Computed values

baddeleyite-type hafnium oxide, Sc_Hf–Mg_Hf pair, charge state -1 by DFT-r2SCAN (remark: such values missed their lab check) -> initial-state chemical shift of the oxygen 1s binding energy for one atom 1.2 Å from the centre of the defect, referenced to the perfect lattice -0.70 eV, initial-state chemical shift of the oxygen 1s binding energy for one atom 1.9 Å from the centre of the defect, referenced to the perfect lattice 1.79 eV, initial-state chemical shift of the oxygen 1s binding energy for one atom 2.4 Å from the centre of the defect, referenced to the perfect lattice -0.41 eV, initial-state chemical shift of the oxygen 1s binding energy for one atom 2.7 Å from the centre of the defect, referenced to the perfect lattice -0.64 eV, initial-state chemical shift of the oxygen 1s binding energy for one atom 2.9 Å from the centre of the defect, referenced to the perfect lattice -0.35 eV, initial-state ΔE_B(O 1s), defective minus perfect crystal, for a single atom 3.0 Å from the defect centre (lower signed value of 2 site types there) -0.58 eV
α-quartz germanium dioxide in P3₁21, #152, Hᵢ–Hᵢ pair, charge state 0 by DFT-r2SCAN (remark: such values missed their lab check) -> O 1s binding-energy shift from the defect-free crystal in the initial-state approximation (average of 2 atoms 2.3 Å from the defect center) -0.15 eV, O 1s binding-energy shift from the defect-free crystal in the initial-state approximation (average of 2 atoms 2.4 Å from the defect center) -0.07 eV, Ge 2p binding-energy shift from the defect-free crystal in the initial-state approximation (average of 2 atoms 2.6 Å from the defect center) 0.04 eV, O 1s binding-energy shift from the defect-free crystal in the initial-state approximation (average of 2 atoms 2.7 Å from the defect center) 0.01 eV, Ge 2p binding-energy shift from the defect-free crystal in the initial-state approximation (average of 2 atoms 2.9 Å from the defect center) 0.02 eV, O 1s binding-energy shift from the defect-free crystal in the initial-state approximation (average of 2 atoms 2.9 Å from the defect center) -0.01 eV
HZO (HfZrO₄) in Pc, #7, Y_Zr–Y_Hf pair, 0 charge state, polar o-phase, Hf and Zr ordered on alternate (001) planes by DFT-r2SCAN (remark: such values missed their lab check) -> initial-state ΔE_B(O 1s), defective minus perfect crystal, for a single atom 4.1 Å from the defect centre (lower signed value of 2 site types there) -0.20 eV, O 1s BE shift vs. defect-free bulk in the initial-state approximation (single atom 4.1 Å from the defect centre, higher-valued of 2 environments at this distance) -0.13 eV, initial-state chemical shift of the oxygen 1s binding energy for one atom 4.7 Å from the centre of the defect, referenced to the perfect lattice 2.98 eV, initial-state chemical shift of the oxygen 1s binding energy for one atom 5.0 Å from the centre of the defect, referenced to the perfect lattice 2.88 eV